First-principles data

Q: What does HSE give for orthorhombic LaInO3?
A: The net magnetic moment μ is 0.00 μ_B/atom.

Task: estimate the r²SCAN result for GaAl3O6 (R-3).
Answer: net magnetic moment μ 0.00 μ_B/atom

Q: What does r²SCAN give for ScCoNiH6 (P-6m2)?
A: The net magnetic moment μ is 0.00 μ_B/atom.

Q: What does r²SCAN give for CoFeSe4 (P21/c)?
A: The net magnetic moment μ is 0.17 μ_B/atom.

Task: estimate the r²SCAN result for Y2Mn2Co15 (R-3m).
Answer: net magnetic moment μ 1.66 μ_B/atom

Q: What does r²SCAN give for FeNb2O6 (P42/mnm)?
A: The net magnetic moment μ is 0.00 μ_B/atom.

Task: estimate the r²SCAN result for Sr8Fe2Sb2O7 (#166) (remark: the magnetic order is undecided).
Answer: net magnetic moment μ 0.27 μ_B/atom

Task: estimate the r²SCAN result for RbNa2Zn3As3 (rubidium sodium zinc arsenide) (#189).
Answer: net magnetic moment μ 0.00 μ_B/atom

Q: What does r²SCAN+U+rVV10 give for ZrVCl6 (zirconium vanadium chloride) (#163) (remark: the magnetic order is undecided)?
A: The net magnetic moment μ is 0.00 μ_B/atom.

Task: estimate the GGA-PBE result for intermetallic Nb9Rh (#63).
Answer: net magnetic moment μ 0.00 μ_B/atom

Q: What does r²SCAN+rVV10 give for GaHfSe3 (gallium hafnium selenide) (#156)?
A: The net magnetic moment μ is 0.00 μ_B/atom.

Task: estimate the r²SCAN result for Lu2InN3 (lutetium indium nitride) (#164).
Answer: net magnetic moment μ 0.00 μ_B/atom